crystal & symmetry & case & lab value & method & result \\
\hline
FeMn & #221 & - & - & r2SCAN meta-GGA & density 7.813 g/cm3; avg. NN distance r$_{NN}$ 2.482 Å; cell length a 2.866 Å; minimum distance from Fe to any other atom 2.482 Å \\
ScAuGa & P-6m2 & - & - & r2SCAN meta-GGA & density 9.408 g/cm3; avg. NN distance r$_{NN}$ 2.701 Å; cell length a 4.400 Å; c lattice constant 3.281 Å; mean distance between the gold site and the 3 closest atoms 2.540 Å \\
W3B4 & Immm & - & - & r2SCAN meta-GGA & density 14.64 g/cm3; avg. NN distance r$_{NN}$ 2.028 Å; cell length a 3.067 Å; lattice constant b 3.160 Å; c lattice constant 13.92 Å; avg. 1NN shell distance (W site) 2.363 Å \\
As$_{4}$GeSTe$_{6}$ & #164 & - & - & r2SCAN+rVV10 & density 6.042 g/cm3; avg. NN distance r$_{NN}$ 2.827 Å; cell length a 4.016 Å; c lattice constant 23.02 Å; mean distance between the arsenic site and the 6 closest atoms 2.845 Å \\
Al$_{6}$As$_{8}$BSc & #156 & - & - & r2SCAN meta-GGA & density 3.780 g/cm3; avg. NN distance r$_{NN}$ 2.400 Å; cell length a 3.953 Å; c lattice constant 26.53 Å; avg. 1NN shell distance (As site) 2.446 Å \\
Ba$_{2}$PdS & #227 & - & - & HSE06 hybrid DFT & density 5.036 g/cm3; avg. NN distance r$_{NN}$ 3.225 Å; cell length a 12.97 Å \\
Ca$_{2}$HfO$_{6}$Ti & #127 & - & - & HSE06 hybrid DFT & density 5.569 g/cm3; avg. NN distance r$_{NN}$ 2.070 Å; cell length a 5.502 Å; c lattice constant 7.931 Å \\
B$_{2}$Co$_{2}$LaP$_{3}$Y$_{2}$ & #139 & - & - & DFT (PBEsol) & density 5.505 g/cm3; avg. NN distance r$_{NN}$ 2.296 Å; cell length a 3.894 Å; c lattice constant 21.84 Å; avg. 1NN shell distance (P site) 2.632 Å \\
Sn4SSe3 & P4/mmm & - & - & DFT (PBEsol) & density 6.011 g/cm3; avg. NN distance r$_{NN}$ 2.919 Å; cell length a 4.173 Å; c lattice constant 11.80 Å; mean distance between the tin site and the 6 closest atoms 2.951 Å \\
Al$_{3}$Fe$_{9}$O$_{2}$ & #164 & - & - & DFT (PBEsol) & density 6.730 g/cm3; avg. NN distance r$_{NN}$ 2.060 Å; cell length a 5.230 Å; c lattice constant 6.411 Å; avg. 1NN shell distance (Fe site) 1.906 Å \\
CdS$_{4}$Te$_{2}$Zn$_{5}$ & #146 & - & - & DFT (PBEsol) & density 4.981 g/cm3; avg. NN distance r$_{NN}$ 2.387 Å; cell length a 6.935 Å; c lattice constant 19.76 Å; mean distance between the cadmium site and the 4 closest atoms 2.570 Å \\
Pt$_{2}$S$_{6}$SeTeV$_{2}$ & #1 & antiferromagnetic order between adjacent (001) planes & - & r2SCAN+D3(BJ) & density 6.266 g/cm3; avg. NN distance r$_{NN}$ 2.361 Å \\
Ga$_{4}$MnNi$_{5}$ & #123 & - & - & DFT (PBEsol) & density 8.789 g/cm3; avg. NN distance r$_{NN}$ 2.481 Å; cell length a 2.899 Å; c lattice constant 14.10 Å; mean distance between the gallium site and the 8 closest atoms 2.489 Å \\
AgBaGa$_{2}$ & #63 & - & - & r2SCAN meta-GGA & density 6.323 g/cm3; avg. NN distance r$_{NN}$ 2.860 Å; cell length a 4.399 Å; lattice constant b 12.50 Å; c lattice constant 7.349 Å; mean distance between the silver site and the 6 closest atoms 2.668 Å \\
LaRu$_{2}$Zr$_{2}$ & #139 & - & - & r2SCAN meta-GGA & density 7.702 g/cm3; avg. NN distance r$_{NN}$ 2.801 Å; cell length a 4.441 Å; c lattice constant 11.45 Å; mean distance between the ruthenium site and the 5 closest atoms 2.692 Å \\
CaCuTe$_{2}$ & #123 & - & - & r2SCAN meta-GGA & density 5.435 g/cm3; avg. NN distance r$_{NN}$ 3.011 Å; cell length a 4.266 Å; c lattice constant 6.022 Å; mean distance between the copper site and the 6 closest atoms 3.015 Å \\
PtSi$_{4}$Zr$_{4}$ & #12 & - & - & r2SCAN meta-GGA & density 7.187 g/cm3; avg. NN distance r$_{NN}$ 2.556 Å; cell length a 9.901 Å; lattice constant b 3.803 Å; c lattice constant 8.749 Å; angle between the a and c axes of the conventional cell 109.4 ° \\
Hf3TiO8 & I-42m & - & - & HSE06 hybrid DFT & density 9.053 g/cm3; avg. NN distance r$_{NN}$ 1.970 Å; cell length a 5.010 Å; c lattice constant 10.40 Å; mean distance between the titanium site and the 4 closest atoms 1.842 Å \\
GeSbZn & #164 & - & - & r2SCAN meta-GGA & density 5.355 g/cm3; avg. NN distance r$_{NN}$ 2.579 Å; cell length a 4.395 Å; c lattice constant 9.630 Å; mean distance between the zinc site and the 4 closest atoms 2.681 Å \\
Ag$_{2}$B$_{2}$SSe$_{3}$ & #1 & P1 atomic arrangement with 42% mixed pairs & - & HSE06 hybrid DFT & density 5.767 g/cm3; avg. NN distance r$_{NN}$ 2.156 Å; cell length a 5.702 Å; lattice constant b 6.010 Å; c lattice constant 9.983 Å \\
Hg3Sn3Se4Te2 & C2/m & - & - & r2SCAN meta-GGA & density 7.835 g/cm3; avg. NN distance r$_{NN}$ 2.912 Å; cell length a 13.19 Å; lattice constant b 6.067 Å; c lattice constant 8.462 Å; angle between the a and c axes of the conventional cell 106.8 ° \\
CrN$_{4}$NbZr$_{2}$ & #119 & - & - & r2SCAN meta-GGA & density 7.138 g/cm3; avg. NN distance r$_{NN}$ 2.187 Å; cell length a 4.480 Å; c lattice constant 8.888 Å; mean distance between the zirconium site and the 6 closest atoms 2.251 Å \\
BiCu$_{3}$ & #139 & - & - & r2SCAN meta-GGA & density 10.56 g/cm3; avg. NN distance r$_{NN}$ 2.810 Å; cell length a 3.981 Å; c lattice constant 7.932 Å; minimum distance from Bi to any other atom 2.810 Å \\
tetragonal yttrium disilicide & - & - & density = 4.39 g/cm³ (tetragonal, theoretical density), a = 4.04, c = 13.42 Å (alpha-ThSi2 type) & DFT (PBEsol) & density 4.292 g/cm3; avg. NN distance r$_{NN}$ 2.562 Å; cell length a 3.916 Å; c lattice constant 14.64 Å; mean distance between the yttrium site and the 12 closest atoms 3.060 Å \\